Co₂MoTi₃ (Fmm2) was studied in PET-OMat-S (machine-learned potential), where its formation energy equals -0.23 eV per atom. Within LDA, InAlO3 (Cm) (remark: doubtful: it includes the strain energy of another functional's geometry) is found to have a formation energy of -2.47 eV per atom. A nanosheet of GeSb₂Se₄ (R3m) (1-layer-thick film) was studied in LDA, where its formation energy equals -0.21 eV per atom. Within r2SCAN, WTiGe₂Si₂ (C2) (remark: doubtful: it includes the strain energy of another functional's geometry) is found to have a formation energy of -0.20 eV per atom.